Calculated properties

| Compound | Space group | System | Theory | Remark | Result |
|---|---|---|---|---|---|
| MgO | Fm-3m | interstitial F | r2SCAN meta-GGA | the guest may have taken a host atom's site; this charge state isn't settled | Bader charge of the F atom in charge state +2 -0.95 e |
| HfSiO4 | I41/amd | interstitial F | r2SCAN meta-GGA | - | Bader charge of the F atom in charge state +1 -0.89 e; Bader charge of the F atom in charge state -1 -0.92 e |
| monoclinic Ga₂O₃ | - | point defect F_O, on the 4i site with 3 Ga neighbours at a mean 1.91 Å | r2SCAN meta-GGA | - | Bader charge of the F atom in charge state +1 -0.79 e |
| ceria (CeO₂) | - | point defect Fᵢ | r2SCAN meta-GGA | the guest may have taken a host atom's site | Bader charge of the F atom in charge state +3 -0.78 e; Bader charge of the F atom in charge state +1 -0.77 e |